First-principles data

rhombohedral TiSiC2 in R3m, rhombohedral, +1.5% isotropic strain within the (0001) plane by GGA-PBE -> E_strain 6.188 meV per atom, mean in-plane stress σ∥ (positive = tensile) 5.504 GPa
GaB2N2P in I-4m2, +1.2% biaxial strain in the (001) plane by MACE-MPA-0 (machine-learned potential) -> E_strain 1.415 meV per atom, mean in-plane stress σ∥ (positive = tensile) 1.932 GPa
fluorite-type SrCl2 in Fm-3m, -4.5% uniaxial strain along [111] by GGA-PBE -> E_strain 4.599 meV per atom, stress along the uniaxial loading direction (positive for tension) -1.171 GPa
trigonal ordered In0.5Al0.5P0.5As0.5 in P3m1, trigonal, -0.75% isotropic strain within the (0001) plane by PBE+D3(BJ) -> E_strain 1.280 meV per atom, mean in-plane stress σ∥ (positive = tensile) -1.142 GPa
zinc-blende CdTe in F-43m, cubic, uniaxial ε_[111] = -3%, ε⊥ = 0 by PET-OMat-S+D3(BJ) (machine-learned potential) -> E_strain 5.731 meV per atom, stress along the uniaxial loading direction (positive for tension) -1.856 GPa
rhombohedral BaTiO3 in R3m, +0.5% biaxial strain in the (0001) plane by PET-OMAD-S+D3(BJ) (machine-learned potential) -> E_strain 0.663 meV per atom, mean in-plane stress σ∥ (positive = tensile) 1.700 GPa
GaBP2 in P3m1, +3% biaxial strain in the (0001) plane, other dimensions held by PBEsol+D3 -> E_strain 21.64 meV per atom, mean in-plane stress σ∥ (positive = tensile) 6.972 GPa
rhombohedral GaBAsSb in R3m, rhombohedral, +1.6% isotropic strain within the (0001) plane by MACE-MPA-0 (machine-learned potential) -> E_strain 4.837 meV per atom, mean in-plane stress σ∥ (positive = tensile) 2.247 GPa
wurtzite ZnO, -0.8% isotropic strain within the (0001) plane by GGA-PBEsol -> E_strain 1.399 meV per atom, mean in-plane stress σ∥ (positive = tensile) -1.681 GPa
rock-salt MgO, +1.2% isotropic strain within the (001) plane by PET-OMAD-S (machine-learned potential) -> E_strain 2.624 meV per atom, mean in-plane stress σ∥ (positive = tensile) 3.640 GPa
silver subfluoride (Ag2F), +2% uniaxial strain parallel to [1-100] by MACE-MPA-0 (machine-learned potential) -> E_strain 0.976 meV per atom, stress along the uniaxial loading direction (positive for tension) 1.014 GPa
2H-SiC in P63mc, +1% biaxial strain in the (0001) plane by EDIP (force field) -> E_strain 3.253 meV per atom, mean in-plane stress σ∥ (positive = tensile) 4.960 GPa
otavite (CdCO3) in R-3c, rhombohedral, uniaxial ε_[0001] = +1.5%, ε⊥ = 0 by optB88-vdW -> E_strain 0.783 meV per atom, stress along the uniaxial loading direction (positive for tension) 1.438 GPa
AlB2-type TiB2 in P6/mmm, -1.5% biaxial strain in the (0001) plane by PET-MAD-S 1.6 (machine-learned potential) -> E_strain 7.170 meV per atom, mean in-plane stress σ∥ (positive = tensile) -9.236 GPa
zinc-blende AlP in F-43m, cubic, -4.5% biaxial strain parallel to (001), zero out-of-plane strain by GGA-PBEsol -> E_strain 55.24 meV per atom, mean in-plane stress σ∥ (positive = tensile) -10.52 GPa
half-Heusler LiZnAs in F-43m, -2% biaxial strain in the (001) plane by GGA-PBEsol -> E_strain 5.560 meV per atom, mean in-plane stress σ∥ (positive = tensile) -2.622 GPa
cubic Cs2PbCl6 in Fm-3m, cubic, +1.2% isotropic strain within the (001) plane by PET-MAD-S 1.6+D3(BJ) (machine-learned potential) -> E_strain 0.346 meV per atom, mean in-plane stress σ∥ (positive = tensile) 0.175 GPa
Al2AsSb in P-4m2, +1.2% uniaxial strain along [001] by PET-OMat-S (machine-learned potential) -> E_strain 0.678 meV per atom, stress along the uniaxial loading direction (positive for tension) 0.707 GPa
zinc-blende InP in F-43m, +3% uniaxial strain along [001], other dimensions held by GGA-PBE -> E_strain 6.289 meV per atom, stress along the uniaxial loading direction (positive for tension) 2.521 GPa
zinc-blende GaSb in F-43m, cubic, +1% isotropic strain within the (001) plane by PET-MAD-S 1.6 (machine-learned potential) -> E_strain 1.388 meV per atom, mean in-plane stress σ∥ (positive = tensile) 0.746 GPa
trigonal CaZn2Sb2 in P-3m1, trigonal, +2% isotropic strain within the (0001) plane by SevenNet-l3i5 (machine-learned potential) -> E_strain 4.530 meV per atom, mean in-plane stress σ∥ (positive = tensile) 1.353 GPa
D022 TiAl3, +1% uniaxial strain parallel to [110] by EAM (force field) (remark: doubtful: it relaxed to a cell whose proportions differ from the given one's by over 8%) -> E_strain 0.724 meV per atom, stress along the uniaxial loading direction (positive for tension) 1.355 GPa
trigonal ordered Sn0.25Si0.75 in P3m1, trigonal, -2.4% biaxial strain parallel to (0001), zero out-of-plane strain by vdW-DF-cx -> E_strain 16.15 meV per atom, mean in-plane stress σ∥ (positive = tensile) -4.676 GPa
wurtzite ZnS in P63mc, +0.75% biaxial strain in the (0001) plane by Stillinger-Weber (force field) -> E_strain 0.646 meV per atom, mean in-plane stress σ∥ (positive = tensile) 0.692 GPa